DFT results

With PBEsol ΔSCF on r2SCAN+rVV10 geometries, we obtain for a surface Co atom (bonded to 9 Co, and to N of the adsorbate; 0.2 Å above the adsorbate-free surface's top heavy atom) beside intact adsorbed HNMe2 on bare Co(0001) (coverage 1.19 per nm²) (remark: its lab check passed, but had no case like this; about the mean of a spin-split line) an E_B(Co 2p3/2) − E_B(substrate Co 2p3/2) of -0.11 eV.